Calculated properties

## Fe7Ni2 [P-3m1, #164], (0001) biaxial strain, ε = +1.2%
rVV10 results
volume: 12 Å³ per atom

## ZrCo6Sn4Si2 [P-6m2, #187]
DFT-PBEsol results
density of states within about 0.4 eV of the Fermi level: 0.855 states/eV per atom

## CaSeF [C2/m, #12]
DFT-PBEsol results
lowest optical phonon at the zone centre (negative if imaginary): -32.05 cm⁻¹
mean electronic relative permittivity: 4.084
long-wavelength refractive index (mean over directions): 2.021

## monoclinic scandium sesquioxide, external pressure of 3 GPa
HSE12s results
calculated band gap: 5.7 eV
lab value: Sc2O3 (Ia-3) at ambient pressure: band gap = 6.0 eV (approximate)

## RuNi3Cu4 [Cmm2, #35]
BEEF-vdW results
magnetic moment: 0.2 μB per atom

## Zn2CrS4 [Fmm2]
r2SCAN+rVV10 results
largest spin moment on one atom: 2.098 μB

## MoMn2Al5 [I4/mmm, #139]
SevenNet-l3i5 (machine-learned potential) results
formation energy: -0.3 eV per atom

## ordered Cd0.2Hg0.6Mg0.2Se [Imm2, #44]
PET-MAD-S 1.6 (machine-learned potential) results
shear modulus (Hill average): 14.00 GPa
Young's modulus (Hill average): 38.19 GPa
Poisson's ratio (Hill average): 0.364
longitudinal speed of sound in a polycrystal: 3.167 km/s
transverse speed of sound in a polycrystal: 1.466 km/s
elastic Debye temperature: 160.2 K